{"formula": "amorphous InGaZnO₄ with a low mass density of 4.75 g cm⁻³", "case": "O atom (bonded to 2 In and 1 Ga; 3.87 Å from the defect) at interstitial H (charge +1; as a hydroxyl; nearest metals Zn at 2.5 Å, In at 2.6 Å, Zn at 2.6 Å, In at 2.8 Å and In at 3.0 Å)", "xc": "r2SCAN", "remark": "such values missed their lab check; a learned potential made the glass", "C_Q(¹⁷O) [MHz]": 3.64, "electric field gradient asymmetry parameter": 0.70}
{"formula": "amorphous In-Ga-Zn oxide (In:Ga:Zn = 3:1:1)", "case": "O atom (of a hydroxyl; neighbours Zn at 2.01 Å (which has 4 O), In at 2.13 Å (6 O), In at 2.63 Å (5 O); H at 0.973 Å; 0.97 Å from the defect) at interstitial H (charge -1; as a hydroxyl; nearest metals In at 2.5 Å, Zn at 2.7 Å, In at 2.7 Å, In at 2.8 Å and In at 3.1 Å)", "xc": "r2SCAN", "remark": "such values missed their lab check; a learned potential made the glass; it may ionize in a larger cell; metals trap two of the electrons, and in HSE06 such forms are almost never as stable as charge +1; includes a lasting rearrangement of the glass", "C_Q(¹⁷O) [MHz]": -6.60, "electric field gradient asymmetry parameter": 0.76}